| Crystal | Symmetry | Case | Theory | Result |
|---|---|---|---|---|
| Al4SbAs3 | P-43m | (110) surface | r2SCAN+rVV10 | surface energy γ 0.88 J/m^2 |
| La2BiTh2SbO2NH | Pmm2 | - | HSE06 | formation energy per atom -2.13 eV per atom |
| Ag2CdSiTe4 | I-42m | - | r2SCAN+rVV10 | shear modulus μ 14 GPa; Young modulus 38 GPa |
| Ti-Nb-Cu compound TiNb<sub>2</sub>Cu | #129 | (108) surface plane | r2SCAN | surface energy γ 2.11 J/m^2 |